Calculated properties

Formula	Symmetry	Case	Method	Remark	Result
Pd9ZrCa2	P4/mmm	v_Ca (q = 0), supercell size: 24 atoms, reference: pure elements	r²SCAN	-	formation energy 3.9 eV
Cd2Mg2Se3Te	R3m	v_Cd (q = 0) (next to 4 Se), supercell size: 32 atoms, reference: pure elements	r²SCAN	-	formation energy 3.7 eV
PtSrH4	Immm	-	r²SCAN	-	hole mass (harmonic mean over directions) 0.488 m_e
Mg2Si(10-10) surface	P-62m	12.2 Å thick film	PBEsol	-	work function 3.7 eV
LaAl3Ge2	P63/mmc	neutral Al-on-La antisite, 48-atom cell	r²SCAN	-	mean outward shift of the defect site's first shell of neighbours -0.067 Å; largest shift of a host atom 0.086 Å
NiPdCo2	P-6m2	-	PBEsol	-	density of states within about 0.2 eV of the Fermi level 1.012 states/eV per atom; mean Fermi velocity 3.181 10⁵ m/s; spin polarisation near the Fermi level -67.32 %; shear modulus (Hill average) 101.7 GPa; Young's modulus (Hill average) 264.7 GPa; elastic constant C11 375.8 GPa
ZrPbTl2S4	C2/c	Li_i (q = 0), supercell size: 32 atoms, reference: pure elements	LDA	doubtful: it includes the strain energy of another functional's geometry	formation energy -0.4 eV
PdIrHf2	C2/m	-	PBEsol	-	formation energy -0.8 eV/atom
HfBaSe3	Cmcm	H_i (q = 0), supercell size: 30 atoms, reference: pure elements	LDA	doubtful: it includes the strain energy of another functional's geometry	formation energy 0.5 eV
AuAgIn	P4/nmm	-	MACE-MPA-0 (machine-learned potential)	-	bulk modulus 76 GPa
LaPdMnGe2	I-4m2	-	r²SCAN	doubtful: it includes the strain energy of another functional's geometry	formation energy -0.8 eV/atom
NiCu3Co2W2	Fmmm	-	r²SCAN	-	elastic Debye temperature 263.8 K